LDA gives ordered Tl3Si0.5Ge0.5F7 in Cmmm (remark: doubtful: it includes the strain energy of another functional's geometry) an energy of mixing from Tl3GeF7 and Tl3SiF7 in the P4/mbm structure of 0.295 meV/atom.